{"formula": "aqueous cleavage of the Si-O bond of Si(OH)2-O in the ring Si(OH)2O(SiH2O)4 (a cluster model of SiO2) by F⁻ with NH4⁺", "case": "explicit solvation by 3 extra waters, 1 molar etchant in preassociated form, associative channel", "xc": "r²SCAN-D4/SMD//B3LYP-D4", "remark": "this method missed its lab check", "ΔG‡ at 25 °C (maximum rise in G from the reactants or any prior minimum) [kJ/mol]": 52.5, "log10 of the Eyring rate constant per bond (s⁻¹) at 25 °C and 1 M preassociated etchant": 3.6}
{"formula": "scission of the Si–P linkage in SiF3–PH2 (cluster representing Si:P) by the HF2⁻ anion in water", "case": "extra explicit waters: 3, etchant: 1 M, mechanism: associative, path: alternative to the lowest found", "xc": "r²SCAN-D4/SMD//B3LYP-D4", "remark": "this method missed its lab check; rough, as a constrained structure stands in for a saddle", "ΔG‡ at 25 °C (maximum rise in G from the reactants or any prior minimum) [kJ/mol]": 31.0}
{"formula": "oxidation of the Ge–Si bond in the SiGe cluster model GeH2(SiH3)-SiH3 by H2O2 in aqueous solution", "case": "concerted oxidation pathway, an alternative to the lowest one located, 4 additional explicit waters, etchant concentration 1 mol/L", "xc": "LC-ωPBE-D3(BJ)/SMD//B3LYP-D4", "remark": "this method missed its lab check; ωB97M-V's barriers for Ge and SiGe are far above those from measured etch rates", "ΔG‡ at 25 °C (maximum rise in G from the reactants or any prior minimum) [kJ/mol]": 159.7}
{"formula": "Si-O bond-breaking step in wet etching of low-k OSG (modeled by the Si(CH3)2(OH)-OSi(OH)3 cluster) by H3PO4 plus H3O⁺ in water", "case": "direct mechanism without adduct formation, not the lowest-energy route found, 3 extra explicit waters, 1 mol L⁻¹ pre-associated etchant", "xc": "r²SCAN-D4/SMD//B3LYP-D4", "remark": "this method missed its lab check", "ΔG‡ at 25 °C (maximum rise in G from the reactants or any prior minimum) [kJ/mol]": 98.2}